Relaxed structures from a DFT study of Cu substituting for Al at the coincidence interface of RuAl(110) with N-terminated TiN(111)

They can include metastable forms and reference structures, such as a clean host or a free molecule. Learned potentials proposed many of the starting structures, and made any amorphous part.

A periodic cell (Al77CuN84Ru78Ti63), relaxed in r2SCAN with the first 68 atoms held:
303
Lattice="-2.9827 8.4365 0 -17.8964 -4.2182 0 0.0428 -0.6317 20.9972" pbc="T T T"
Ti -6.276 -0.769 17.341
Ti -1.321 0.802 17.264
Ti -15.205 1.019 17.34
Ti -4.257 1.421 17.283
Ti -18.213 1.636 17.342
Ti -11.225 5.445 17.327
Ti -3.301 6.458 17.33
Ti -16.229 -4.036 17.393
Ti -11.24 -2.417 17.398
Ti -17.233 -1.185 17.447
Ti -9.238 -0.168 17.371
Ti -12.188 0.432 17.402
Ti -7.21 2.055 17.411
Ti -16.2 3.789 17.416
Ti -5.223 4.242 17.444
Ti -8.235 4.855 17.353
Ti -6.272 7.06 17.384
Ti -14.247 -1.791 17.511
Ti -10.185 2.658 17.452
Ti -13.209 3.204 17.458
Ti -2.273 3.633 17.485
N -17.883 -4.485 18.329
N -19.894 1.172 18.316
N -3.921 3.05 18.325
N -17.866 3.3 18.32
N -6.909 3.782 18.322
N -18.877 -1.853 18.401
N -2.942 0.342 18.428
N -14.887 2.618 18.404
N -9.933 4.431 18.433
N -4.916 5.973 18.383
N -15.898 -2.361 18.492
N -10.828 -0.698 18.526
N -16.986 0.495 18.493
N -5.899 0.877 18.505
N -8.864 1.602 18.53
N -11.845 2.06 18.506
N -12.892 4.904 18.521
N -12.853 -2.908 18.565
N -7.933 -1.406 18.616
N -13.88 -0.031 18.613
N -7.905 6.545 18.618
Ru -12.301 -0.96 19.931
Ru -15.267 -0.964 19.99
Ru -9.402 -0.799 20.03
Ru -6.415 -0.804 19.986
Al -1.974 1.276 20.005
Ru -18.279 -0.886 20.083
Ru -3.489 -0.833 20.1
Al -13.861 1.266 20.127
Ru -9.4 3.31 20.069
Ru -12.399 3.364 20.076
Al -10.833 5.459 20.068
Al -16.813 -3.007 20.161
Al -10.811 -3.02 20.215
Al -19.839 1.221 20.199
Al -16.813 1.253 20.227
Al -10.934 1.277 20.153
Al -7.927 1.266 20.227
Al -4.974 1.277 20.187
Ru -18.278 3.332 20.22
Ru -3.528 3.348 20.229
Ru -15.349 3.351 20.187
Ru -6.46 3.392 20.171
Al -7.901 5.463 20.235
Al -4.966 5.511 20.235
Ru -3.383 7.598 20.181
Al -13.825 -3.034 20.267
Ru -15.411 -2.351 1.218
Ru -18.411 -2.347 1.166
Ru -12.383 -2.328 1.228
Al -13.908 -0.252 1.246
Al -16.874 -0.246 1.246
Ru -15.364 1.841 1.182
Ru -12.413 1.842 1.159
Ru -9.449 1.842 1.208
Ru -18.372 1.873 1.207
Ru -6.46 1.873 1.218
Ru -3.456 1.902 1.179
Al -13.865 3.979 1.246
Al -10.92 3.973 1.206
Ru -12.386 6.119 1.184
Ru -9.462 6.103 1.154
Ru -6.478 6.101 1.245
Ru -3.478 6.09 1.211
Al -10.933 -0.237 1.261
Al -7.916 -0.232 1.272
Al -4.966 -0.223 1.266
Al -2.024 -0.231 1.254
Al -19.9 3.979 1.307
Al -16.863 3.98 1.319
Al -7.979 3.98 1.274
Al -4.989 3.995 1.346
Al -1.934 3.993 1.266
Al -16.914 -2.339 3.325
Al -13.897 -2.343 3.341
Al -10.899 -2.344 3.337
Ru -15.401 -0.234 3.339
Ru -12.413 -0.234 3.345
Ru -6.45 -0.226 3.34
Ru -3.474 -0.22 3.346
Al -19.874 1.889 3.342
Al -16.882 1.882 3.329
Al -13.901 1.873 3.322
Al -10.934 1.873 3.327
Al -7.937 1.879 3.34
Al -4.949 1.889 3.335
Al -1.99 1.887 3.326
Ru -12.405 3.98 3.321
Ru -9.45 3.986 3.331
Al -10.919 6.096 3.326
Al -7.969 6.097 3.329
Al -4.962 6.099 3.343
Ru -18.38 -0.226 3.352
Ru -9.43 -0.233 3.352
Ru -0.506 -0.221 3.354
Ru -18.38 3.994 3.37
Ru -15.376 3.985 3.354
Ru -6.468 3.988 3.375
Ru -3.457 3.991 3.369
Ru -18.406 -2.32 5.441
Ru -15.397 -2.333 5.431
Ru -12.394 -2.338 5.449
Ru -9.425 -2.343 5.446
Al -7.927 -0.221 5.445
Al -4.966 -0.218 5.436
Ru -15.402 1.888 5.449
Ru -12.424 1.885 5.433
Ru -9.417 1.891 5.424
Ru -9.44 6.102 5.444
Ru -6.46 6.113 5.442
Al -16.897 -0.218 5.47
Al -13.907 -0.227 5.46
Al -10.916 -0.223 5.458
Al -2.004 -0.209 5.455
Ru -18.382 1.896 5.462
Ru -6.437 1.895 5.466
Ru -3.487 1.901 5.473
Al -19.882 4.007 5.458
Al -16.866 4.001 5.478
Al -13.895 3.989 5.475
Al -10.937 3.988 5.461
Al -7.947 4 5.458
Al -4.954 4.009 5.47
Al -1.99 4.01 5.48
Ru -3.475 6.116 5.459
Al -16.916 -2.316 7.475
Al -13.876 -2.321 7.503
Al -10.87 -2.334 7.548
Al -13.948 1.88 7.533
Al -10.885 1.874 7.458
Al -7.899 1.895 7.526
Al -2.028 1.91 7.535
Al -10.916 6.086 7.529
Al -7.968 6.102 7.532
Al -4.962 6.128 7.535
Ru -18.422 -0.176 7.609
Ru -15.409 -0.216 7.594
Ru -12.397 -0.216 7.589
Ru -9.386 -0.234 7.556
Ru -6.425 -0.232 7.578
Ru -3.52 -0.225 7.583
Ru -0.523 -0.217 7.564
Al -19.885 1.919 7.56
Al -16.91 1.908 7.554
Al -4.979 1.912 7.608
Ru -18.374 4.014 7.587
Ru -15.371 4.004 7.638
Ru -12.424 3.967 7.624
Ru -9.417 3.994 7.578
Ru -6.435 4.036 7.593
Ru -3.49 4.045 7.649
Al -2.065 -0.163 9.549
Al -19.926 4.075 9.538
Ru -12.447 -2.355 9.626
Ru -18.41 -2.297 9.591
Ru -15.47 -2.308 9.576
Al -10.858 -0.27 9.559
Al -16.932 -0.219 9.57
Al -13.895 -0.203 9.596
Al -7.879 -0.236 9.564
Ru -9.365 1.837 9.625
Ru -12.307 1.884 9.567
Al -16.925 4.032 9.649
Al -10.854 3.956 9.602
Al -7.897 3.986 9.58
Ru -9.35 -2.362 9.711
Cu -5.035 -0.188 9.665
Ru -15.452 1.905 9.707
Ru -3.442 1.873 9.707
Al -4.937 4.001 9.675
Al -2.007 3.988 9.655
Ru -6.455 1.94 9.756
Ru -18.482 1.989 9.789
Al -13.863 3.962 9.789
Ru -9.4 6.021 9.822
Ru -6.476 6.108 9.778
Ru -3.552 6.235 9.873
N -7.949 -1.326 11.188
N -1.949 5.237 11.185
N -2.906 0.305 11.269
N -16.753 0.482 11.326
N -3.987 3.15 11.289
N -17.833 3.346 11.309
N -6.988 3.58 11.276
N -9.946 4.324 11.291
N -5.02 5.856 11.262
N -7.928 6.487 11.251
N -2.971 8.084 11.252
N -18.836 -1.649 11.404
N -10.935 -0.772 11.401
N -5.956 0.797 11.38
N -14.86 2.838 11.401
N -12.902 4.866 11.365
N -12.872 -2.974 11.466
N -15.864 -2.322 11.481
N -13.846 -0.187 11.48
N -8.941 1.42 11.477
N -11.924 2.147 11.476
Ti -13.573 1.569 12.313
Ti -2.623 1.997 12.34
Ti -5.65 2.538 12.349
Ti -19.474 2.763 12.293
Ti -14.519 -3.422 12.412
Ti -17.526 -2.816 12.372
Ti -9.567 -1.854 12.41
Ti -4.618 -0.233 12.367
Ti -10.624 0.96 12.354
Ti -16.501 2.166 12.36
Ti -8.638 3.142 12.395
Ti -3.648 4.763 12.39
Ti -6.611 5.357 12.427
Ti -4.592 7.61 12.372
Ti -12.539 -1.257 12.466
Ti -15.519 -0.655 12.457
Ti -18.514 -0.042 12.456
Ti -7.617 0.346 12.455
Ti -11.587 3.783 12.506
Ti -14.52 4.399 12.537
Ti -9.555 5.966 12.462
N -1.311 0.828 13.638
N -4.283 1.429 13.638
N -18.189 1.654 13.635
N -2.29 3.651 13.648
N -5.276 4.221 13.646
N -3.289 6.444 13.609
N -6.28 7.031 13.627
N -16.219 -4.023 13.675
N -14.207 -1.81 13.748
N -17.195 -1.189 13.694
N -6.268 -0.8 13.677
N -9.253 -0.193 13.72
N -12.223 0.423 13.742
N -15.198 1.041 13.701
N -7.264 2.019 13.69
N -10.242 2.622 13.719
N -13.212 3.224 13.745
N -16.2 3.835 13.739
N -8.253 4.822 13.666
N -11.232 5.458 13.697
N -11.219 -2.38 13.751
Ti -17.866 -4.551 14.816
Ti -2.977 0.254 14.829
Ti -15.882 -2.31 14.935
Ti -18.877 -1.717 14.869
Ti -7.913 -1.331 14.914
Ti -10.86 -0.726 14.931
Ti -13.873 -0.134 14.939
Ti -16.868 0.49 14.901
Ti -5.943 0.867 14.882
Ti -19.861 1.108 14.862
Ti -8.915 1.492 14.934
Ti -11.902 2.095 14.935
Ti -14.861 2.696 14.932
Ti -3.939 3.103 14.859
Ti -17.857 3.287 14.868
Ti -6.927 3.7 14.88
Ti -9.899 4.322 14.913
Ti -4.976 5.918 14.876
Ti -7.943 6.526 14.887
Ti -12.893 -2.908 14.982
Ti -12.877 4.94 14.956
N -1.644 -0.854 16.042
N -2.63 1.971 16.049
N -14.533 -3.437 16.129
N -17.536 -2.855 16.061
N -4.615 -0.261 16.099
N -18.537 -0.065 16.101
N -7.59 0.368 16.145
N -13.547 1.545 16.15
N -16.54 2.161 16.108
N -5.603 2.573 16.08
N -19.529 2.789 16.053
N -8.582 3.182 16.118
N -11.559 3.761 16.141
N -3.621 4.773 16.057
N -6.593 5.395 16.079
N -9.565 5.999 16.111
N -9.568 -1.832 16.157
N -12.556 -1.251 16.191
N -15.545 -0.678 16.168
N -10.566 0.974 16.161
N -14.529 4.36 16.159

A periodic cell (Al77CuN84Ru78Ti63), relaxed in r2SCAN with the first 68 atoms held:
303
Lattice="-2.9827 8.4365 0 -17.8964 -4.2182 0 0.0428 -0.6317 20.9972" pbc="T T T"
Ti -6.276 -0.769 17.341
Ti -1.321 0.802 17.264
Ti -15.205 1.019 17.34
Ti -4.257 1.421 17.283
Ti -18.213 1.636 17.342
Ti -11.225 5.445 17.327
Ti -3.301 6.458 17.33
Ti -16.229 -4.036 17.393
Ti -11.24 -2.417 17.398
Ti -17.233 -1.185 17.447
Ti -9.238 -0.168 17.371
Ti -12.188 0.432 17.402
Ti -7.21 2.055 17.411
Ti -16.2 3.789 17.416
Ti -5.223 4.242 17.444
Ti -8.235 4.855 17.353
Ti -6.272 7.06 17.384
Ti -14.247 -1.791 17.511
Ti -10.185 2.658 17.452
Ti -13.209 3.204 17.458
Ti -2.273 3.633 17.485
N -17.883 -4.485 18.329
N -19.894 1.172 18.316
N -3.921 3.05 18.325
N -17.866 3.3 18.32
N -6.909 3.782 18.322
N -18.877 -1.853 18.401
N -2.942 0.342 18.428
N -14.887 2.618 18.404
N -9.933 4.431 18.433
N -4.916 5.973 18.383
N -15.898 -2.361 18.492
N -10.828 -0.698 18.526
N -16.986 0.495 18.493
N -5.899 0.877 18.505
N -8.864 1.602 18.53
N -11.845 2.06 18.506
N -12.892 4.904 18.521
N -12.853 -2.908 18.565
N -7.933 -1.406 18.616
N -13.88 -0.031 18.613
N -7.905 6.545 18.618
Ru -12.301 -0.96 19.931
Ru -15.267 -0.964 19.99
Ru -9.402 -0.799 20.03
Ru -6.415 -0.804 19.986
Al -1.974 1.276 20.005
Ru -18.279 -0.886 20.083
Ru -3.489 -0.833 20.1
Al -13.861 1.266 20.127
Ru -9.4 3.31 20.069
Ru -12.399 3.364 20.076
Al -10.833 5.459 20.068
Al -16.813 -3.007 20.161
Al -10.811 -3.02 20.215
Al -19.839 1.221 20.199
Al -16.813 1.253 20.227
Al -10.934 1.277 20.153
Al -7.927 1.266 20.227
Al -4.974 1.277 20.187
Ru -18.278 3.332 20.22
Ru -3.528 3.348 20.229
Ru -15.349 3.351 20.187
Ru -6.46 3.392 20.171
Al -7.901 5.463 20.235
Al -4.966 5.511 20.235
Ru -3.383 7.598 20.181
Al -13.825 -3.034 20.267
Ru -18.41 -2.363 1.172
Ru -15.41 -2.368 1.221
Ru -12.382 -2.34 1.228
Al -16.874 -0.261 1.25
Al -13.911 -0.265 1.246
Ru -15.366 1.828 1.182
Ru -12.412 1.829 1.157
Ru -9.446 1.831 1.208
Ru -18.37 1.86 1.209
Ru -6.458 1.861 1.219
Ru -3.455 1.893 1.183
Al -13.865 3.967 1.246
Al -10.918 3.962 1.206
Ru -12.384 6.108 1.185
Ru -9.46 6.093 1.155
Ru -6.476 6.091 1.249
Ru -3.478 6.078 1.215
Al -10.929 -0.248 1.263
Al -7.912 -0.243 1.277
Al -4.963 -0.233 1.272
Al -2.026 -0.242 1.263
Al -19.901 3.965 1.311
Al -16.861 3.966 1.318
Al -7.975 3.97 1.277
Al -4.988 3.983 1.347
Al -1.931 3.979 1.27
Al -16.913 -2.367 3.329
Al -13.9 -2.368 3.341
Al -10.897 -2.367 3.335
Ru -15.4 -0.26 3.345
Ru -12.412 -0.257 3.342
Al -13.902 1.85 3.32
Al -10.933 1.85 3.326
Al -19.868 1.86 3.344
Al -16.887 1.854 3.337
Al -7.933 1.855 3.341
Al -4.942 1.863 3.337
Al -1.984 1.859 3.33
Ru -12.403 3.957 3.319
Ru -9.446 3.961 3.331
Al -10.914 6.073 3.326
Al -7.965 6.072 3.332
Ru -18.377 -0.253 3.36
Ru -9.424 -0.256 3.358
Ru -6.443 -0.25 3.353
Ru -3.475 -0.247 3.361
Ru -18.375 3.962 3.37
Ru -15.377 3.96 3.353
Ru -6.461 3.963 3.379
Ru -3.457 3.968 3.374
Al -4.952 6.073 3.357
Ru -3.487 8.184 3.365
Ru -15.393 -2.368 5.437
Ru -12.393 -2.373 5.442
Ru -9.422 -2.372 5.442
Ru -15.407 1.851 5.449
Ru -12.428 1.854 5.428
Ru -9.416 1.856 5.423
Ru -9.432 6.067 5.446
Ru -6.448 6.071 5.442
Ru -18.4 -2.368 5.453
Al -16.899 -0.261 5.475
Al -13.904 -0.261 5.459
Al -10.921 -0.255 5.455
Al -7.911 -0.254 5.468
Al -4.963 -0.261 5.477
Al -1.999 -0.259 5.463
Ru -18.406 1.849 5.5
Ru -6.428 1.858 5.467
Ru -3.48 1.853 5.481
Al -1.98 3.947 5.479
Al -19.869 3.977 5.457
Al -16.867 3.959 5.473
Al -13.894 3.956 5.47
Al -10.936 3.955 5.461
Al -7.945 3.964 5.46
Al -4.936 3.972 5.478
Ru -3.424 6.075 5.5
Al -16.914 -2.381 7.483
Al -13.871 -2.369 7.496
Al -10.873 -2.371 7.54
Ru -9.404 -0.269 7.55
Al -13.949 1.838 7.53
Al -10.897 1.839 7.454
Al -7.903 1.849 7.52
Al -10.914 6.055 7.526
Al -7.965 6.06 7.519
Al -4.949 6.055 7.544
Ru -15.406 -0.269 7.59
Ru -12.406 -0.258 7.588
Ru -6.416 -0.274 7.644
Ru -3.489 -0.291 7.619
Ru -0.512 -0.299 7.558
Ru -18.421 -0.237 7.624
Al -16.901 1.847 7.564
Al -2.01 1.838 7.555
Al -4.957 1.852 7.591
Ru -18.367 3.942 7.583
Ru -12.428 3.932 7.617
Ru -15.367 3.964 7.63
Ru -9.423 3.958 7.58
Ru -6.429 3.981 7.591
Ru -3.446 3.987 7.646
Cu -19.867 1.862 7.657
Al -19.9 3.956 9.521
Ru -18.37 -2.417 9.606
Ru -15.452 -2.378 9.57
Ru -12.452 -2.399 9.625
Al -16.913 -0.311 9.557
Al -13.901 -0.25 9.598
Al -10.872 -0.313 9.561
Al -7.938 -0.271 9.556
Al -2.038 -0.24 9.589
Ru -12.32 1.846 9.569
Ru -9.377 1.8 9.622
Al -10.866 3.913 9.611
Al -7.916 3.92 9.565
Al -4.902 3.896 9.633
Al -16.911 3.987 9.633
Ru -9.368 -2.41 9.691
Al -5.001 -0.271 9.729
Ru -3.433 1.821 9.716
Ru -15.447 1.86 9.712
Ru -6.437 1.877 9.722
Al -1.954 3.906 9.698
Al -13.867 3.921 9.787
Ru -9.427 5.997 9.808
Ru -6.439 5.976 9.77
Ru -3.545 6.107 9.849
Ru -18.4 1.903 9.869
N -7.938 -1.342 11.178
N -0.013 -0.291 11.213
N -1.976 5.25 11.184
N -7.908 6.616 11.174
N -2.955 0.302 11.273
N -16.778 0.514 11.265
N -4 3.141 11.288
N -17.846 3.369 11.307
N -6.977 3.608 11.262
N -9.945 4.329 11.292
N -5.009 5.922 11.267
N -18.858 -1.605 11.365
N -10.932 -0.764 11.415
N -5.912 0.775 11.367
N -14.869 2.849 11.394
N -12.902 4.866 11.368
N -12.88 -2.956 11.475
N -15.878 -2.296 11.471
N -13.852 -0.18 11.481
N -8.935 1.427 11.475
N -11.924 2.16 11.471
Ti -10.621 0.967 12.349
Ti -13.577 1.582 12.302
Ti -2.64 2.006 12.336
Ti -16.524 2.185 12.326
Ti -5.659 2.55 12.345
Ti -19.505 2.79 12.292
Ti -14.534 -3.398 12.406
Ti -17.547 -2.785 12.378
Ti -9.572 -1.851 12.41
Ti -7.608 0.352 12.438
Ti -8.632 3.153 12.384
Ti -3.66 4.781 12.395
Ti -6.602 5.377 12.426
Ti -4.605 7.633 12.403
Ti -12.546 -1.243 12.47
Ti -15.536 -0.636 12.452
Ti -4.618 -0.235 12.468
Ti -18.553 -0.027 12.465
Ti -11.587 3.788 12.515
Ti -14.525 4.412 12.527
Ti -9.568 5.975 12.455
N -1.316 0.855 13.636
N -18.195 1.672 13.624
N -2.301 3.664 13.644
N -5.279 4.234 13.634
N -8.252 4.838 13.65
N -3.29 6.462 13.605
N -6.277 7.04 13.641
N -16.228 -4.004 13.666
N -11.22 -2.375 13.75
N -14.218 -1.796 13.741
N -17.202 -1.166 13.688
N -6.278 -0.793 13.684
N -9.25 -0.188 13.715
N -12.224 0.432 13.739
N -15.209 1.055 13.691
N -4.287 1.445 13.655
N -7.262 2.024 13.679
N -10.238 2.628 13.715
N -13.215 3.23 13.742
N -16.206 3.844 13.734
N -11.228 5.466 13.692
Ti -17.867 -4.536 14.816
Ti -2.969 0.267 14.84
Ti -15.888 -2.296 14.93
Ti -18.881 -1.706 14.865
Ti -7.906 -1.323 14.908
Ti -10.862 -0.721 14.929
Ti -13.875 -0.128 14.938
Ti -16.874 0.501 14.895
Ti -5.948 0.88 14.887
Ti -19.869 1.127 14.857
Ti -8.914 1.499 14.926
Ti -11.904 2.096 14.938
Ti -14.865 2.701 14.924
Ti -3.941 3.115 14.855
Ti -17.86 3.299 14.862
Ti -6.93 3.712 14.867
Ti -9.896 4.329 14.907
Ti -4.981 5.934 14.866
Ti -7.937 6.533 14.886
Ti -12.894 -2.899 14.98
Ti -12.875 4.945 14.954
N -1.643 -0.849 16.046
N -14.536 -3.43 16.126
N -17.539 -2.846 16.061
N -4.616 -0.256 16.103
N -18.539 -0.054 16.098
N -7.591 0.372 16.145
N -13.549 1.55 16.148
N -2.632 1.982 16.053
N -16.544 2.168 16.104
N -5.605 2.581 16.08
N -19.531 2.798 16.051
N -8.582 3.185 16.115
N -11.558 3.765 16.139
N -3.622 4.781 16.057
N -6.594 5.398 16.079
N -9.565 6.002 16.111
N -9.567 -1.829 16.155
N -12.556 -1.246 16.19
N -15.549 -0.671 16.165
N -10.565 0.978 16.159
N -14.531 4.364 16.155

A periodic cell (Al77CuN84Ru78Ti63), relaxed in r2SCAN with the first 68 atoms held:
303
Lattice="-2.9827 8.4365 0 -17.8964 -4.2182 0 0.0428 -0.6317 20.9972" pbc="T T T"
Ti -6.276 -0.769 17.341
Ti -1.321 0.802 17.264
Ti -15.205 1.019 17.34
Ti -4.257 1.421 17.283
Ti -18.213 1.636 17.342
Ti -11.225 5.445 17.327
Ti -3.301 6.458 17.33
Ti -16.229 -4.036 17.393
Ti -11.24 -2.417 17.398
Ti -17.233 -1.185 17.447
Ti -9.238 -0.168 17.371
Ti -12.188 0.432 17.402
Ti -7.21 2.055 17.411
Ti -16.2 3.789 17.416
Ti -5.223 4.242 17.444
Ti -8.235 4.855 17.353
Ti -6.272 7.06 17.384
Ti -14.247 -1.791 17.511
Ti -10.185 2.658 17.452
Ti -13.209 3.204 17.458
Ti -2.273 3.633 17.485
N -17.883 -4.485 18.329
N -19.894 1.172 18.316
N -3.921 3.05 18.325
N -17.866 3.3 18.32
N -6.909 3.782 18.322
N -18.877 -1.853 18.401
N -2.942 0.342 18.428
N -14.887 2.618 18.404
N -9.933 4.431 18.433
N -4.916 5.973 18.383
N -15.898 -2.361 18.492
N -10.828 -0.698 18.526
N -16.986 0.495 18.493
N -5.899 0.877 18.505
N -8.864 1.602 18.53
N -11.845 2.06 18.506
N -12.892 4.904 18.521
N -12.853 -2.908 18.565
N -7.933 -1.406 18.616
N -13.88 -0.031 18.613
N -7.905 6.545 18.618
Ru -12.301 -0.96 19.931
Ru -15.267 -0.964 19.99
Ru -9.402 -0.799 20.03
Ru -6.415 -0.804 19.986
Al -1.974 1.276 20.005
Ru -18.279 -0.886 20.083
Ru -3.489 -0.833 20.1
Al -13.861 1.266 20.127
Ru -9.4 3.31 20.069
Ru -12.399 3.364 20.076
Al -10.833 5.459 20.068
Al -16.813 -3.007 20.161
Al -10.811 -3.02 20.215
Al -19.839 1.221 20.199
Al -16.813 1.253 20.227
Al -10.934 1.277 20.153
Al -7.927 1.266 20.227
Al -4.974 1.277 20.187
Ru -18.278 3.332 20.22
Ru -3.528 3.348 20.229
Ru -15.349 3.351 20.187
Ru -6.46 3.392 20.171
Al -7.901 5.463 20.235
Al -4.966 5.511 20.235
Ru -3.383 7.598 20.181
Al -13.825 -3.034 20.267
Ru -18.411 -2.356 1.167
Ru -15.41 -2.358 1.219
Ru -12.382 -2.332 1.229
Al -16.874 -0.253 1.246
Al -13.909 -0.257 1.247
Ru -15.364 1.836 1.181
Ru -12.413 1.836 1.159
Ru -9.447 1.835 1.209
Ru -18.371 1.866 1.207
Ru -6.458 1.865 1.218
Ru -3.455 1.895 1.181
Al -13.864 3.975 1.249
Al -10.92 3.967 1.208
Ru -12.384 6.113 1.188
Ru -9.46 6.095 1.157
Ru -6.478 6.095 1.247
Ru -3.478 6.083 1.212
Al -10.929 -0.243 1.267
Al -7.912 -0.239 1.278
Al -4.965 -0.23 1.271
Al -2.026 -0.239 1.259
Al -19.899 3.971 1.308
Al -16.862 3.974 1.321
Al -7.977 3.972 1.275
Al -4.987 3.987 1.346
Al -1.933 3.985 1.266
Al -16.914 -2.355 3.327
Al -13.895 -2.354 3.341
Al -10.896 -2.356 3.336
Ru -15.402 -0.247 3.341
Ru -12.414 -0.241 3.347
Al -19.869 1.873 3.341
Al -16.881 1.869 3.326
Al -13.899 1.86 3.321
Al -10.933 1.858 3.331
Al -7.931 1.863 3.339
Al -4.944 1.873 3.337
Al -1.987 1.87 3.33
Ru -12.403 3.964 3.328
Ru -9.447 3.963 3.334
Al -10.916 6.081 3.328
Al -7.969 6.079 3.331
Al -4.96 6.084 3.345
Ru -18.377 -0.243 3.353
Ru -9.421 -0.244 3.362
Ru -6.443 -0.243 3.353
Ru -3.476 -0.237 3.356
Ru -18.378 3.981 3.371
Ru -15.373 3.974 3.358
Ru -6.464 3.972 3.375
Ru -3.454 3.976 3.37
Ru -3.487 8.2 3.357
Ru -15.396 -2.357 5.433
Ru -12.391 -2.359 5.447
Ru -9.422 -2.36 5.448
Ru -18.402 -2.348 5.449
Ru -15.394 1.867 5.444
Ru -9.422 1.87 5.435
Ru -9.434 6.082 5.448
Ru -6.457 6.088 5.441
Al -13.908 -0.25 5.458
Al -16.894 -0.243 5.476
Al -10.917 -0.243 5.458
Al -7.913 -0.241 5.467
Al -4.965 -0.239 5.473
Al -2.001 -0.238 5.464
Ru -18.373 1.871 5.461
Ru -12.411 1.86 5.452
Ru -6.437 1.871 5.464
Ru -3.48 1.875 5.479
Al -19.879 3.98 5.461
Al -16.862 3.977 5.478
Al -13.887 3.967 5.476
Al -10.936 3.967 5.469
Al -7.945 3.977 5.455
Al -4.948 3.982 5.473
Al -1.98 3.982 5.482
Ru -3.467 6.088 5.457
Al -16.914 -2.351 7.483
Al -10.874 -2.354 7.542
Al -13.874 -2.345 7.496
Al -13.953 1.857 7.535
Cu -10.88 1.853 7.482
Al -7.903 1.869 7.521
Al -10.913 6.068 7.526
Al -7.969 6.08 7.522
Al -4.952 6.086 7.536
Ru -6.423 -0.257 7.642
Ru -3.5 -0.271 7.613
Ru -0.516 -0.262 7.572
Ru -18.411 -0.213 7.62
Ru -15.402 -0.247 7.597
Ru -12.396 -0.23 7.583
Ru -9.404 -0.25 7.552
Al -19.866 1.882 7.554
Al -16.9 1.876 7.553
Al -4.964 1.876 7.59
Al -2.018 1.869 7.553
Ru -12.419 3.934 7.633
Ru -18.362 3.983 7.585
Ru -15.362 3.985 7.636
Ru -9.419 3.975 7.577
Ru -6.436 4.01 7.59
Ru -3.47 4.008 7.643
Ru -12.295 1.877 9.542
Al -19.908 4.025 9.532
Ru -18.387 -2.363 9.608
Ru -12.458 -2.379 9.62
Ru -15.456 -2.339 9.58
Al -16.922 -0.262 9.57
Al -10.876 -0.299 9.563
Al -7.938 -0.253 9.561
Al -13.885 -0.217 9.599
Al -2.048 -0.206 9.58
Ru -9.388 1.811 9.605
Al -10.85 3.932 9.61
Al -7.913 3.94 9.566
Al -4.907 3.932 9.643
Al -16.919 4.002 9.64
Ru -9.368 -2.397 9.683
Al -5.007 -0.249 9.726
Ru -3.442 1.844 9.72
Ru -15.457 1.878 9.715
Ru -6.437 1.898 9.722
Al -1.977 3.942 9.671
Ru -18.465 1.954 9.806
Al -13.869 3.936 9.797
Ru -9.426 6.015 9.807
Ru -6.439 6.01 9.765
Ru -3.542 6.169 9.864
N -7.942 -1.342 11.17
N -0.007 -0.32 11.231
N -1.963 5.24 11.182
N -7.911 6.614 11.181
N -2.952 0.303 11.274
N -16.757 0.491 11.306
N -3.999 3.147 11.29
N -17.841 3.35 11.306
N -6.982 3.603 11.265
N -9.945 4.334 11.294
N -5.014 5.902 11.269
N -18.853 -1.628 11.391
N -10.935 -0.765 11.413
N -5.915 0.775 11.361
N -14.869 2.846 11.397
N -12.901 4.865 11.362
N -12.874 -2.966 11.469
N -15.876 -2.315 11.477
N -13.851 -0.192 11.482
N -8.936 1.418 11.454
N -11.934 2.15 11.461
Ti -13.575 1.571 12.297
Ti -2.634 2.003 12.338
Ti -5.659 2.547 12.344
Ti -19.493 2.779 12.289
Ti -14.528 -3.413 12.405
Ti -17.541 -2.801 12.383
Ti -9.573 -1.853 12.407
Ti -7.612 0.353 12.442
Ti -10.625 0.965 12.354
Ti -16.51 2.173 12.351
Ti -8.638 3.149 12.37
Ti -3.655 4.774 12.394
Ti -6.604 5.373 12.425
Ti -4.604 7.624 12.396
Ti -12.543 -1.252 12.469
Ti -15.528 -0.649 12.456
Ti -4.62 -0.238 12.467
Ti -18.537 -0.032 12.457
Ti -11.589 3.783 12.511
Ti -14.524 4.403 12.535
Ti -9.568 5.974 12.457
N -1.316 0.844 13.639
N -18.194 1.663 13.631
N -2.297 3.66 13.647
N -5.28 4.23 13.636
N -8.254 4.832 13.648
N -3.29 6.456 13.606
N -6.278 7.036 13.64
N -16.224 -4.014 13.671
N -11.218 -2.378 13.749
N -14.211 -1.807 13.746
N -17.199 -1.177 13.693
N -6.279 -0.794 13.683
N -9.252 -0.188 13.71
N -12.224 0.428 13.739
N -15.204 1.046 13.697
N -4.288 1.443 13.655
N -7.264 2.022 13.678
N -10.24 2.624 13.71
N -13.213 3.225 13.741
N -16.204 3.838 13.736
N -11.23 5.464 13.69
Ti -17.867 -4.544 14.817
Ti -2.971 0.263 14.841
Ti -15.883 -2.305 14.935
Ti -18.88 -1.711 14.868
Ti -7.906 -1.324 14.906
Ti -10.861 -0.723 14.928
Ti -13.874 -0.131 14.937
Ti -16.873 0.494 14.899
Ti -5.949 0.877 14.888
Ti -19.866 1.12 14.859
Ti -8.916 1.498 14.923
Ti -11.904 2.095 14.937
Ti -14.861 2.698 14.928
Ti -3.944 3.111 14.857
Ti -17.858 3.293 14.865
Ti -6.932 3.708 14.866
Ti -9.897 4.325 14.906
Ti -4.983 5.929 14.866
Ti -7.94 6.531 14.888
Ti -12.892 -2.905 14.981
Ti -12.874 4.944 14.953
N -1.644 -0.852 16.046
N -14.534 -3.433 16.128
N -17.537 -2.85 16.062
N -4.617 -0.258 16.103
N -18.539 -0.059 16.1
N -7.592 0.371 16.144
N -13.547 1.547 16.149
N -2.633 1.979 16.052
N -16.542 2.164 16.105
N -5.607 2.58 16.08
N -19.531 2.794 16.052
N -8.583 3.184 16.115
N -11.558 3.764 16.139
N -3.622 4.778 16.057
N -6.595 5.395 16.079
N -9.567 6 16.11
N -9.567 -1.829 16.154
N -12.555 -1.248 16.19
N -15.547 -0.675 16.166
N -10.564 0.977 16.159
N -14.529 4.362 16.156
